r2SCAN predicts that tetragonal Zn2HgMgSe4 [I-4] has a net magnetic moment μ of 0.00 Bohr magnetons per atom.
r2SCAN+rVV10 gives cubic ZnMg3Te4 [P-43m] a net magnetic moment μ of 0.00 Bohr magnetons per atom.
HSE06 predicts that orthorhombic GaBaNaS3 [Pnma] has a net magnetic moment μ of 0.00 Bohr magnetons per atom.
r2SCAN predicts that tetragonal CrAcSrO4 [I4mm] has a net magnetic moment μ of 0.00 Bohr magnetons per atom.
r2SCAN+U predicts that monoclinic Al15FeCu8O32 [C2/m] has a net magnetic moment μ of 0.00 Bohr magnetons per atom.
r2SCAN+rVV10 predicts that Ga2SeS [R3m] has a net magnetic moment μ of 0.00 Bohr magnetons per atom.
r2SCAN predicts that hexagonal Ra3Te2O9 [P6_3/mmc] has a net magnetic moment μ of 0.00 Bohr magnetons per atom.
r2SCAN predicts that tetragonal HgCsBrCl2 [P4/mmm] has a net magnetic moment μ of 0.00 Bohr magnetons per atom.
r2SCAN+rVV10 gives orthorhombic GaLi2 [Cmcm] a net magnetic moment μ of 0.00 Bohr magnetons per atom.
r2SCAN predicts that Lu3Sc2Te7 [C2/m] has a net magnetic moment μ of 0.00 Bohr magnetons per atom.
r2SCAN predicts that Ni3ZnC [Pm-3m] has a net magnetic moment μ of 0.00 Bohr magnetons per atom.
r2SCAN predicts that rhombohedral GaMg16Ba2 [R3m] has a net magnetic moment μ of 0.00 Bohr magnetons per atom.
r2SCAN+rVV10 predicts that Ca3MgSn3 [C2/m] has a net magnetic moment μ of 0.00 Bohr magnetons per atom.
PBE0 gives monoclinic CrCa9Ba17O27 [Cm] (remark: the magnetic order is undecided) a net magnetic moment μ of 0.07 Bohr magnetons per atom.
r2SCAN+rVV10 gives cubic HfBa4Sb4 [P-43n] a net magnetic moment μ of 0.00 Bohr magnetons per atom.
r2SCAN gives monoclinic PtV23Sc4Ge24 [C2] a net magnetic moment μ of 0.01 Bohr magnetons per atom.